DFT results

Crystal & Symmetry & Case & Functional & Remark & Result \\
\hline
β-Si3N4 & P63/m & Mg on Si's site next to Ti on Si's site, charge -1, spin 1/2, about C1 symmetry, nucleus: Ti with 4 N at 1.77 to 1.91 Å, part of the defect, 4.59 Å from the atom with the most spin & PBEsol on HSE06 geometries & not checked against measurements & quadrupole coupling eQVzz/h of ⁴⁷Ti -28.8 MHz \\
inward diffusion of H at the N-terminated ε-TaN(10-11) surface & - & the most weakly bound atom of an adsorbed layer of 9.5 H atoms/nm² (8 per cell), with the others left on the surface, from its most stable site up to 2.15 Å deep to that 2.15 to 4.3 Å deep & r2SCAN+rVV10 on rescaled rev-vdW-DF2 geometries & not checked against measurements; not the effective barrier, as the route passes a lower minimum that would trap the atom & energy of the saddle point relative to the starting site (without zero-point energy) 2.25 eV \\
SiHCl$_2$* → SiHCl* + Cl* on Si/Ti-terminated Ti$_5$Si$_3$(0001) & - & - & RPBE//rev-vdW-DF2 & not checked against measurements; the program warned about an electronic state & reaction energy (each species adsorbed separately) -1.10 eV \\
amorphous InGaZnO$_4$ with 6.9 OH/nm² & - & band of the Ga-O stretch of OH bonded to Ga (one mode per cell) at the reacting site after the step O-H* + Si(OEt)4 → O-Si(OEt)3* + EtOH, simulation cell of 1.2 nm² & GGA-PBEsol & not checked against measurements; one small patch, and a learned potential made the glass; the product may have lower forms & infrared intensity (per cell, field normal to the surface) 17 km/mol \\
zinc blende Si$_{0.5}$Ge$_{0.5}$ & - & defect pair of a fluorine interstitial defect and boron on the silicon site, an ordered alloy, charge -1, spin 1/2, about C3v symmetry, nucleus: Ge with 4 Si at 2.39 to 2.40 Å, 3.32 Å from the atom with the most spin, mean of 3 alike & PBEsol on HSE06 geometries & this charge is never the stable one; probably depends on the cell's size; the isotropic part lacks core polarization & isotropic ⁷³Ge hyperfine coupling a -14.7 MHz; axial ⁷³Ge hyperfine coupling b (A∥ = a + 2b) 0.11 MHz \\
Ti atom inserted into amorphous Ru$_{46}$W$_{28}$N$_{26}$ & - & geometry-optimized from the largest cavities, site average & RPBE on r2SCAN geometries & not checked against measurements; a learned potential made the glass; the glass settled further at some sites & solution energy (against bulk Ti) -1.37 eV \\
clean a-Al$_2$O$_3$ surface & - & etch step *AlBr + HBr(g) → *AlBr-Br + H (on 1 Br) (HBr splitting its H-Br bond; once the site has reacted with 1 HBr), r(Al–O) 1.71, 1.79 and 1.82 Å, r(Al–Br) 2.27 Å in the initial state, 1.11 nm² cell & HSE06-D3(BJ)//r2SCAN+rVV10 & not checked against measurements; one patch of a glass that a learned potential made; other bonds change too; the product isn't quite the equation's & reaction energy (from the separated reactants to the product) -0.47 eV \\
rutile titanium dioxide & - & rhenium on the titanium site, net spin moment: 3 μB for charge 0, 4 μB for charge -1 & DD-r2SCAN & the spin is unsure; depends on the cell's size & mass-weighted displacement ΔQ between the charge states (0/-1) 1.76 amu^½ Å; largest displacement of an atom between the charge states (0/-1) 0.08 Å \\
the reaction AlCl3* → AlCl2* + Cl* on Al/Ni-terminated NiAl(110) precovered with 8.5 CO per nm² & - & 0.94 nm² cell & RPBE//rev-vdW-DF2 & the barrier may be too high, as the path starts above the reactants' lowest state; the saddle has no imaginary mode on a rigid slab; it binds differently on the clean surface & energy of the transition state less that on the clean surface, both relative to the gas 2.16 eV \\
Ba- and Ta-codoped o-Hf$_{0.5}$Zr$_{0.5}$O$_2$ (Pca2₁), Ba at 6.25% and Ta at 12.5% of the cation sublattice & - & all stresses relaxed to zero, one SQS model Hf$_{13}$Zr$_{13}$Ta$_4$Ba$_2$O$_{64}$, homogeneous (not domain-wall) switching with polar and spacer layers swapped & r2SCAN meta-GGA & not checked against measurements & energy of the reversed state relative to the start, with the dopants left in place -10.7 meV per formula unit; spontaneous polarization (half the charge switched along c) 46.1 μC/cm² \\
aluminum nitride & - & molybdenum on the aluminum site, charge -1, spin 2, about C1 symmetry, nucleus: Al with 4 N at 1.82 to 1.90 Å, 3.19 Å from the atom with the most spin & r2SCAN on HSE06 geometries & the isotropic part lacks core polarization & isotropic ²⁷Al hyperfine coupling a 7.86 MHz; axial ²⁷Al hyperfine coupling b (A∥ = a + 2b) -0.49 MHz \\
Na at the coincidence interface of Cu(111) with N-terminated TiN(111) & - & one solute atom per 0.66 nm², matched at 4:3 surface cells, rotated by 30°, TiN strained by -2.4% and -2.4% & r2SCAN meta-GGA & not checked against measurements; an idealized interface, with no sites tried inside the TiN; the two sides sheared, so it depends on the coverage & free-surface segregation energy from a substitutional site in bulk Cu (negative if bound) (solute on the TiN fracture surface) -4.51 eV \\
Ru substituted for Ti at the (113) twin boundary in TiSi$_2$ (C54 structure) & - & 2.79 solutes/nm², a < b < c setting & r2SCAN + Landauer transport & this method missed its lab check on pure metals' clean boundaries; the solute changed the boundary's structure; may not be converged & specific resistance added to the clean boundary's 0.76 fΩ m²; specific resistance 2.43 fΩ m²; mean electron reflection probability 59.3 %; Landauer conductance per area 0.2442 ×10¹⁵ S/m² \\
elementary step AlH$_3$(N(CH$_3$)$_3$)(ads) → AlH$_3$(ads) + N(CH$_3$)$_3$(ads) on Ru(0001) bearing a Cl precoverage of 5.9 nm⁻² & - & A = 1.02 nm² & harmonic transition-state theory on rev-vdW-DF2 & this method missed its lab check on clean surfaces' barriers; the barrier may be too high, as the path starts above the reactants' lowest state; may be too fast, as any rise to the separated fragments isn't counted & log10 of the forward rate constant in s⁻¹ (200 °C) -3.8; log10 of the forward rate constant in s⁻¹ (300 °C) -0.7; log10 of the forward rate constant in s⁻¹ (400 °C) 1.4; log10 of the reaction probability per collision from the gas (300 °C, if the layer doesn't block it) 0.0 \\
clean, symmetrically dimerized (2×1) diamond(100) surface & - & O atom (in C2H5O; bonded to C, and to C of the surface) of reacted EtOH (split into C2H5O (on C) and H (on C)), at a coverage of 0.99/nm² & r2SCAN on r2SCAN+rVV10 geometries & other products may be lower & Bader charge of O (ground state) -1.15 e; Bader charge of O (with the core hole, counting its charge) -0.67 e; adsorbate's gain of Bader electrons with the core hole (which overstates the charge transfer) 0.31 \\
Zn2SnO4 (P4122) with W on 12.5% of the Sn sites (1.5×10²¹ cm⁻³) & - & periodic array of neutral dopants, at the undoped r2SCAN lattice, no spin-orbit coupling & TASK on r2SCAN geometries & not checked against measurements & mean energy of the minority-spin W d level in the conduction band (above the valence band edge) 5.64 eV; bottom of the minority-spin W d level in the conduction band (above the valence band edge) 5.21 eV; top of the minority-spin W d level in the conduction band (above the valence band edge) 6.29 eV; filling of the minority-spin W d level in the conduction band 0.0 %; share on W of the minority-spin W d level in the conduction band 54 % \\